DFT results

According to rev-vdW-DF2, the elementary step Zr(CH3CH(CH2)CH3)Br3* → ZrBr3* + CH3CH(CH2)CH3* on Al-terminated D0_23 ZrAl3(110) has a Zr-C bond length in the transition state (breaking bond) of 4.06 Å, a magnitude of the imaginary vibrational wavenumber at the saddle point, slab kept rigid of 32 1/cm, a q_Bader(ads) at the TS of -1.40 e and a ZPE(TS) − ZPE(reactant state) of -0.04 eV.